Computed values

Cd2(HF2)(PF6)F2 (space group P-1) by DFT-r2SCAN -> formation energy -2.48 eV per atom